First-principles data

Formula  Case  Functional  Remark  Result
amorphous InZnO_x (In/Zn = 1/2)  H atom (neighbours Zn at 1.66 Å (which has 4 O), Zn at 1.78 Å (3 O); nearest O at 2.28 and 2.42 Å) at interstitial H (charge 0; as H on metal; nearest metals Zn at 1.7 Å, Zn at 1.8 Å, In at 2.8 Å, Zn at 2.9 Å and Zn at 3.3 Å)  HSE06 on r²SCAN geometries  a learned potential made the glass; the structure isn't a minimum in HSE06; this form is never the stable one in HSE06  Ns↑ − Ns↓ in the atom's PAW sphere 0.165 electrons
amorphous oxide with a metal composition of In:Ga:Zn = 1:2:1  In atom (neighbours O at 2.09, 2.10, 2.13 and 2.22 Å; H at 2.23 Å; nearest metal Ga at 2.76 Å; 1.84 Å from the defect) at an O vacancy holding one H (charge 0; as H on metal; the missing O was bonded to 1 In, 2 Ga and 1 Zn; nearest metals Ga at 1.7 Å, In at 1.8 Å, Ga at 2.1 Å, Zn at 2.6 Å and Zn at 3.6 Å)  HSE06 on r²SCAN geometries  a learned potential made the glass; this form is never the stable one in HSE06  Ns↑ − Ns↓ in the atom's PAW sphere 0.054 electrons; atomic p spin population (PAW sphere) 0.057 electrons; d-orbital spin population in the atom's PAW sphere 0.015 electrons
InGaZnO4 quenched into the amorphous state at 3 K ps⁻¹  In atom (neighbours O at 2.06, 2.07, 2.17, 2.21 and 2.49 Å; nearest metal Zn at 3.09 Å; 2.6 Å from the defect) at an O vacancy (charge +1; the missing O was bonded to 2 In, 1 Ga and 1 Zn; nearest metals Ga at 1.5 Å, Zn at 2.0 Å, In at 2.1 Å, In at 2.6 Å and Zn at 3.3 Å)  HSE06 on r²SCAN geometries  a learned potential made the glass; this form is never the stable one in HSE06  Ns↑ − Ns↓ in the atom's PAW sphere 0.003 electrons; atomic p spin population (PAW sphere) 0.001 electrons; d-orbital spin population in the atom's PAW sphere 0.001 electrons
amorphous InGaO_x (In/Ga = 1/2)  O atom (neighbours Ga at 1.84 Å (which has 3 O), Ga at 1.94 Å (5 O), Ga at 2.04 Å (5 O); 3.88 Å from the defect) at an O vacancy holding one H (charge 0; as H on metal; the missing O was bonded to 3 In and 1 Ga; nearest metals Ga at 1.8 Å, In at 2.2 Å, In at 2.4 Å, In at 2.8 Å and Ga at 3.0 Å)  LAK on r²SCAN geometries  a learned potential made the glass; this form is never the stable one in HSE06  Ns↑ − Ns↓ in the atom's PAW sphere 0.008 electrons; atomic p spin population (PAW sphere) 0.084 electrons
amorphous In-Ga-Zn oxide (In:Ga:Zn = 1:3:2)  O atom (neighbours Ga at 1.84 Å (which has 4 O), Ga at 1.88 Å (3 O), Zn at 2.03 Å (4 O), Zn at 2.37 Å (5 O); 2.85 Å from the defect) at an O vacancy (charge +1; the missing O was bonded to 1 In, 1 Ga and 2 Zn; nearest metals Ga at 1.6 Å, Zn at 1.8 Å, In at 2.6 Å, Zn at 2.8 Å and Ga at 3.4 Å)  LAK on r²SCAN geometries  a learned potential made the glass; this form is never the stable one in HSE06  Ns↑ − Ns↓ in the atom's PAW sphere 0.006 electrons; atomic p spin population (PAW sphere) 0.056 electrons
amorphous GaZnO_x (Ga/Zn = 2/1)  Zn atom (neighbours O at 1.91, 1.93, 1.94 and 2.03 Å; nearest metal Zn at 2.91 Å; 4.03 Å from the defect) at interstitial H (charge 0; as H on metal; nearest metals Zn at 1.7 Å, Zn at 1.8 Å, Zn at 2.1 Å, Ga at 3.3 Å and Ga at 3.5 Å)  HSE06 on r²SCAN geometries  a learned potential made the glass; this form is never the stable one in HSE06  Ns↑ − Ns↓ in the atom's PAW sphere -0.003 electrons; atomic p spin population (PAW sphere) -0.002 electrons; d-orbital spin population in the atom's PAW sphere 0.008 electrons
amorphous InZnO_x (In/Zn = 5/1)  In atom (neighbours O at 2.04, 2.08, 2.08 and 2.17 Å; nearest metal Zn at 3.04 Å; 2.03 Å from the defect) at an O vacancy (charge +1; the missing O was bonded to 3 In; nearest metals In at 1.8 Å, In at 2.0 Å, In at 2.2 Å, In at 3.6 Å and In at 3.6 Å)  LAK on r²SCAN geometries  a learned potential made the glass; this form is never the stable one in HSE06  Ns↑ − Ns↓ in the atom's PAW sphere 0.005 electrons; atomic p spin population (PAW sphere) 0.011 electrons; d-orbital spin population in the atom's PAW sphere 0.012 electrons
amorphous oxide with a metal composition of In:Ga:Zn = 1:3:6  Zn atom (neighbours O at 1.91, 1.93, 1.94 and 2.03 Å; H at 1.76 Å; nearest metal Zn at 2.98 Å; 1.76 Å from the defect) at interstitial H (charge 0; as H on metal; nearest metals Zn at 1.8 Å, Zn at 1.8 Å, Zn at 2.1 Å, Zn at 2.4 Å and Ga at 3.0 Å)  LAK on r²SCAN geometries  a learned potential made the glass; the structure isn't a minimum in HSE06; this form is never the stable one in HSE06  Ns↑ − Ns↓ in the atom's PAW sphere -0.010 electrons; atomic p spin population (PAW sphere) -0.011 electrons; d-orbital spin population in the atom's PAW sphere 0.104 electrons